The reaction AlCl3 → AlCl2* + Cl* (dissociative adsorption) on m-HfO₂(-111) surface, adsorbate-free (simulation cell of area 1.31 nm²) was studied in r²SCAN+rVV10 (remark: the saddle covers only a later part of the step), where its Al-O distance at the transition state (a bond that the reaction forms) equals 1.92 Å, its Cl-Hf distance at the transition state (a bond that the reaction forms) equals 2.52 Å and its Al-Cl distance at the transition state (a bond that the reaction breaks) equals 2.78 Å.
Within PBEsol on HSE06 geometries, a defect pair of P on the Si site and P on the Si site in hafnium silicate (I4₁/amd, No. 141) (charge -1, spin 1/2, about C1 symmetry, nucleus: Si with 4 O at 1.61 to 1.63 Å, 5.48 Å from the atom with the most spin) (remark: this charge is never the stable one) is found to have a net spin on the atom (in its Voronoi cell) of 0.001 electrons.
Within HISS, a vacant Hf site in HZO (Pc, No. 7) (total magnetic moment 0 μB for q = -2 and 1 μB for q = -3, metastable configuration at q = -3) (remark: a lower electronic state was found; one charge is never the lowest (negative U); one vibration describes it poorly; from an extrapolated curve; such values missed their lab check) is found to have a Huang Rhys factor (charge -3, from the geometry of charge -2) of 95.
Within HSE06, In on Hf's site near the interface of amorphous HfO2 on amorphous InGa3Zn2O8 (1.8 Å into the amorphous HfO2 from interface 1, at a site bonded to 6 O) (remark: one site in one model; this method missed its lab check) is found to have an isotropic O-17 hyperfine coupling of the atom with the most spin (charge state 0) of -47.9 MHz.
Within HSE06 on r²SCAN geometries, an O atom (bonded to 3 In and 1 Zn; 3.24 Å from the defect) at interstitial H (charge +1; as a hydroxyl; nearest metals In at 2.4 Å, In at 2.4 Å, Ga at 2.4 Å, Zn at 2.6 Å and Zn at 3.2 Å) in amorphous 3:1:2 indium-gallium-zinc oxide (remark: such values missed their lab check; a learned potential made the glass) is found to have a quadrupole coupling C_Q of ¹⁷O of -1.72 MHz.
a supported Ta_4 cluster on a single layer of MoSe₂ (without surface reaction) was studied in r²SCAN+rVV10 (remark: this method missed its lab check; rests on an intact structure that is metastable against reacting with the surface; the flat form isn't level), where its energy of the heaped or upright form less the flat-lying form equals -1.19 eV.
Within r2SCAN, an O atom (bonded to 3 Ga; 3.30 Å from the defect) at interstitial H (charge -1; as H on metal; nearest metals Ga at 1.5 Å, Ga at 2.8 Å, Ga at 3.0 Å, Ga at 3.3 Å and In at 3.4 Å) in amorphous indium-gallium oxide (1:2 In:Ga) (remark: such values missed their lab check; a learned potential made the glass; usually not the lowest form at this charge) is found to have a quadrupole coupling C_Q of ¹⁷O of 6.12 MHz and a field-gradient asymmetry η of 0.36.
Within r²SCAN with HSE06 band edges, Fe on Ta's site in ferroelectric LiTaO3 (R3c) (remark: such peaks were too low in GaN; this method missed its lab check on levels) is found to have an emission peak if radiative (electron capture at charge 0) of 2.11 eV.
The reaction In(CH3)3(g) → In(CH3)2* + CH3* (dissociative adsorption; In(CH3)2 goes to the Sb atom and CH3 to the In atom) at two bonded surface atoms (bare In and bare Sb) on clean (110) surface of InSb (surface supercell of 1.80 nm²) was studied in r²SCAN+rVV10 (remark: this method missed its lab check on barriers; no saddle was found; the barrier from the intact adsorbed state is unknown), where its activation barrier (from the start of the path) equals 0.00 eV.
An N atom (in C6H18N3Ta; bonded to 2 C and Ta; one of 3 alike) of the adsorbed product of the step O-H* + O-Ta(NMe2)4* → (O)2Ta(NMe2)3* + HNMe2 (earlier: Ta(NMe2)5 binds at O-H and loses NMe2 as HNMe2) on a-Ta₂O₅ (4.7 OH/nm²) (coverage = 0.79/nm2) was studied in PBEsol ΔSCF on r²SCAN+rVV10 geometries (remark: its lab check passed, but had no case like this; one small patch, and a learned potential made the glass; the surface is metastable, as it has a lower form; the product may have lower forms), where its core-level N 1s binding energy (from the vacuum level of the adsorbate-free surface, calibrated to one measured line) equals 403.72 eV.
The band of the Si-Cl stretch of Cl bonded to Si (one mode per cell) at the reacting site after the step O-H* + SiMe3Cl → O-SiMe2Cl* + CH4 on hydroxylated (101) face of α-cristobalite SiO₂ with 4.9 OH nm⁻² present as single silanols (simulation cell of 1.6 nm²) was studied in PBEsol (remark: such values missed their lab check in r2SCAN+rVV10; the product may have lower forms; less sure, as it couples to atoms that were held), where its harmonic wavenumber equals 441 cm-1.
the reaction Al(C2H5)3Cl* + TiCpCl2* → Ti(C2H5)CpCl2* + Al(C2H5)2Cl* on Al-terminated Al3Ti(110) was studied in rev-vdW-DF2 (remark: this method missed its lab check; only an estimate, as no saddle converged), where its activation barrier from the separately adsorbed reactants equals 1.67 eV.
ZrO₂ (polar orthorhombic, No. 29) doped with Mg and Nb on 3.12% and 6.25% of the cation sites respectively (cell relaxed to zero stress, single Zr₂₉Nb₂MgO₆₄ SQS, all units switched together via the tetragonal structure) was studied in LDA (remark: not checked against measurements), where its switching barrier equals 35.3 meV per formula unit, its energy of the reversed state relative to the start, with the dopants left in place equals -0.3 meV per formula unit and its spontaneous polarization (half the charge switched along c) equals 56.6 μC/cm².
The recoil ejection of Si from the surface of 2×1-reconstructed Si₀.₅Ge₀.₅(100) with one H on each dimer atom, modified by H-to-F replacement at 6.5 per nm² (kick along the outward normal to the Si atom and not to its ligands, which has 3 Si-F and 1 Si-Ge bonds to the surface or its ligands and lies 0.98 Å below the highest atom, 1.22 nm² cell at 0 K) was studied in r²SCAN+rVV10 on r²SCAN geometries (remark: not checked against measurements), where its frozen-atom removal energy (to take neutral Si far away with every atom frozen) equals 18.17 eV.
An O atom (bonded to 1 Ge at 1.75 Å and 1 Hf at 2.10 Å with an angle of 155°; 3.2 Å from the defect's centre; 0.6 Å into the amorphous HfO2 from the interface) at a Ge dangling bond (backed by three Ge) with added F (charge 0; 0.1 Å into the amorphous HfO2 from the interface) in a stack of HfO₂/Ge(001) interface was studied in HSE06 ΔSCF (remark: atoms' shifts narrowly missed their lab check; one small model of the interface; includes a wider rearrangement of the stack; atoms move off their sites), where its core-level O 1s binding-energy shift (relative to the mean line inside the amorphous HfO2 without the defect) equals -0.50 eV.
Within r²SCAN ΔSCF on r²SCAN+rVV10 geometries, an N atom (bonded to C and W, and to Ta of the surface) of intact adsorbed W(NtBu)2(NMe2)2 on TaN(100) (cubic, clean, distorted) (coverage = 0.65/nm2) (remark: its lab check passed, but had no case like this; the thin slab distorts; the surface is metastable, as it has a lower form; the slab is probably too thin, so it may be 0.4 eV off; at best metastable, as a reacted form is lower; a bond of the surface opens) is found to have a core-level N 1s binding energy (from the Fermi level, calibrated to one measured line) of 397.66 eV, a core-level N 1s binding-energy shift (relative to the substrate's own line) of -0.76 eV, an initial-state part of the N 1s shift (relative to the substrate's own line) of -0.99 eV and a final-state (screening) part of the N 1s shift (relative to the substrate's own line) of 0.23 eV.